Calculated properties

CaHg3 (P63/mmc), (0001) surface / r2SCAN / work function: 3.77 eV
CaCu6Ge2(010) surface (Cmcm, #63) / r2SCAN / work function: 4.10 eV
La3Ga8(110) surface (Immm, #71) / r2SCAN / work function: 3.66 eV
Fe3Co7(101) surface (C2/m, #12) / r2SCAN / work function: 4.85 eV
BaMg5Tl2(103) surface (Immm, #71) / r2SCAN / work function: 3.64 eV
ZrCuSiAs(112) surface (P4/nmm, #129) / r2SCAN / work function: 4.41 eV
Ca5Hg3(112) surface (I4/mcm, #140) / r2SCAN / work function: 2.76 eV
BiCuOTe(101) surface (P4/nmm, #129) / r2SCAN / work function: 3.61 eV